Calculated properties

gas-phase reaction TiCp(OMe)3 + HF → TiF(OMe)3 + CpH / r2SCAN-D4//PBE0-D3(BJ) (remark: not checked against measurements; the barrier from the reactants' complex may be much higher) / enthalpy of activation at 298 K (one step, relative to separated reactants) 23.5 kJ/mol
gas-phase reaction HfCl3(NMe2) → HfHCl3 + MeN=CH2 / ωB97M(2)//PBE0-D3(BJ) (remark: not checked against measurements; the saddle lies below the separated products) / ΔH‡_298K for a single step 189.1 kJ/mol